According to PBE+U, GdCrO3 [Pnma] has a magnetization M of 0.80 Bohr magnetons per atom.
According to r2SCAN+rVV10, RbCaBr3 [Pnma] has a magnetization M of 0.00 Bohr magnetons per atom.
At the r2SCAN+rVV10 level, RaSrLaI7 [C2/m] shows a magnetization M of 0.00 Bohr magnetons per atom.
According to r2SCAN, Li2 Mg1 O4 Ti1 [Aem2, no. 39] has a magnetization M of 0.00 Bohr magnetons per atom.
According to PBE, manganese(II) fluoride [P-31m, no. 162] has a magnetization M of 0.56 Bohr magnetons per atom.
According to HSEsol, Ge1 K4 Se4 [P-43m, no. 215] has a magnetization M of 0.00 Bohr magnetons per atom.
According to HSE06, Cs1 Cu1 O2 [Cmcm, no. 63] has a magnetization M of 0.00 Bohr magnetons per atom.
According to r2SCAN, sodalite-type aluminum phosphate [P-43n, no. 218] has a magnetization M of 0.00 Bohr magnetons per atom.
At the r2SCAN+U level, RbCuFeF7 [C2] shows a magnetization M of 0.00 Bohr magnetons per atom.
At the PBE level, neodymium oxybromide [P4/nmm, no. 129] (remark: 4f moments left out) shows a magnetization M of 0.00 Bohr magnetons per atom.
At the r2SCAN+D4 level, LiH2PO4·H2O [P21, no. 4] shows a magnetization M of 0.00 Bohr magnetons per atom.
At the r2SCAN level, FeVO4 [Cmcm] shows a magnetization M of 0.00 Bohr magnetons per atom.
At the r2SCAN level, ScTiSi2 [P21/m] shows a magnetization M of 0.00 Bohr magnetons per atom.
According to r2SCAN, lanthanum oxyhydroxide [P21/m, no. 11] has a magnetization M of 0.00 Bohr magnetons per atom.
At the r2SCAN+U level, La4Fe3O12 [C2] (remark: the magnetic order is undecided) shows a magnetization M of 0.11 Bohr magnetons per atom.
According to r2SCAN+rVV10, Br8 N3 P3 [Cm, no. 8] has a magnetization M of 0.00 Bohr magnetons per atom.
At the r2SCAN level, Ca1 H5 Mg1 Rh1 [P42mc, no. 105] shows a magnetization M of 0.00 Bohr magnetons per atom.
According to r2SCAN, Al3 Pa1 [P63/mmc, no. 194] has a magnetization M of 0.00 Bohr magnetons per atom.
According to r2SCAN, SrP [P-62m] has a magnetization M of 0.00 Bohr magnetons per atom.
According to optB86b-vdW, LiOH [P4122] has a magnetization M of 0.00 Bohr magnetons per atom.
At the PBE level, Li1 Lu1 S2 [R-3m, no. 166] shows a magnetization M of 0.00 Bohr magnetons per atom.
At the r2SCAN level, BaEuCd2 [Fm-3m] shows a magnetization M of 0.00 Bohr magnetons per atom.
At the r2SCAN level, PrNiO3 [Pnma] (remark: 4f moments left out) shows a magnetization M of 0.20 Bohr magnetons per atom.
According to r2SCAN, CH3NH3SnI3 [R3m, no. 160] has a magnetization M of 0.00 Bohr magnetons per atom.